Formula  Space group  Functional  Result
NaSH  P21/m  r2SCAN meta-GGA  theoretical least direct gap 3.97 eV
GaCu₂Se₂I  I4̄m2, no. 119  HSE06 hybrid DFT  theoretical least direct gap 1.11 eV
Be₂SeS  I4̄2d, no. 122  HSE06 hybrid DFT  theoretical least direct gap 3.67 eV; density 3.43 g/cm³; energy above competing phases 10 meV/atom
WThZnO₆  Cm, no. 8  HSE06 hybrid DFT  theoretical least direct gap 3.77 eV